First-principles data

SnCd2Se2Te (P3m1) (at 4.5 GPa) was studied in DFT-PBEsol, where its D(E) averaged from about 0.2 eV below to about 0.2 eV above EF equals 0.153 states/eV per atom.
Within SCAN, SnInMgAu2 (P-6m2, No. 187) is found to have a D(E) averaged from about 0.2 eV below to about 0.2 eV above EF of 0.333 states/eV per atom.
ZrCoH3 (Cmcm) was studied in rSCAN, where its D(E) averaged from about 0.2 eV below to about 0.2 eV above EF equals 0.300 states/eV per atom, its degree of spin polarisation around EF equals -51.37 % and its largest atomic spin magnetic moment equals 1.098 μ_B.
Within DFT-PBEsol, HgSr2H6 (I4/mmm, No. 139) is found to have a D(E) averaged from about 0.2 eV below to about 0.2 eV above EF of 0.050 states/eV per atom.
Au2Sc (I4/mmm, No. 139) was studied in DFT-PBE, where its D(E) averaged from about 0.2 eV below to about 0.2 eV above EF equals 0.355 states/eV per atom and its ⟨vF⟩ equals 5.734 10⁵ m/s.
Within DFT-PBEsol, CuAl (P4/mmm, No. 123) (under biaxial strain of +1.5% in the (001) plane) is found to have a D(E) averaged from about 0.2 eV below to about 0.2 eV above EF of 0.314 states/eV per atom, a ⟨vF⟩ of 9.130 10⁵ m/s and a mean in-plane stress σ∥ (positive = tensile) of 2.275 GPa.
VTiO4 (Cmmm, No. 65) ([001] axis strained uniaxially by +1%) was studied in PW91, where its D(E) averaged from about 0.2 eV below to about 0.2 eV above EF equals 0.510 states/eV per atom, its degree of spin polarisation around EF equals 97.86 % and its largest atomic spin magnetic moment equals 0.914 μ_B.
Within DFT-PBEsol, NiPt2Fe (P4/mmm, No. 123) is found to have a D(E) averaged from about 0.2 eV below to about 0.2 eV above EF of 0.901 states/eV per atom, a ⟨vF⟩ of 3.397 10⁵ m/s, a degree of spin polarisation around EF of -56.62 % and a largest atomic spin magnetic moment of 3.100 μ_B.
Within DFT (r2SCAN), WHf2C3 (I4/mmm, No. 139) is found to have a D(E) averaged from about 0.2 eV below to about 0.2 eV above EF of 0.336 states/eV per atom.
ordered W0.75Mo0.25C (Amm2, No. 38) was studied in PW91, where its D(E) averaged from about 0.2 eV below to about 0.2 eV above EF equals 0.170 states/eV per atom.
CuW3 (Cmmm, No. 65) (at p = 4.5 GPa) was studied in DFT-PBEsol, where its D(E) averaged from about 0.2 eV below to about 0.2 eV above EF equals 0.591 states/eV per atom and its ⟨vF⟩ equals 5.296 10⁵ m/s.
ZrW4C5 (P-6m2) was studied in DFT (r2SCAN), where its D(E) averaged from about 0.2 eV below to about 0.2 eV above EF equals 0.314 states/eV per atom.
Ti3Co3GeSi2 (P-6) (-2.4% uniaxial strain along [1-100]) was studied in DFT (LDA), where its D(E) averaged from about 0.2 eV below to about 0.2 eV above EF equals 0.700 states/eV per atom, its total energy per atom referenced to zero strain equals 5.836 meV per atom and its uniaxial tensile stress (negative in compression) equals -6.502 GPa.
Within DFT-PBEsol, V2TiHfSi4 (Pm, No. 6) is found to have a D(E) averaged from about 0.2 eV below to about 0.2 eV above EF of 0.638 states/eV per atom.
Ga3InPSb3 (R3m, No. 160) was studied in DFT-PBE (remark: doubtful), where its D(E) averaged from about 0.2 eV below to about 0.2 eV above EF equals 0.026 states/eV per atom.
Within BLYP, C16 Zr2Ni (I4/mcm) is found to have a D(E) averaged from about 0.2 eV below to about 0.2 eV above EF of 1.154 states/eV per atom.